Simulation summary

r2SCAN+rVV10//rev-vdW-DF2 predicts that HCN* → CN* + H* on Cu(111) (remark: the same calculation in rev-vdW-DF2 missed its lab check) has a reaction barrier measured from the adsorbed reactant of 0.81 eV and a saddle-point energy with respect to the gaseous reactant of 0.29 eV.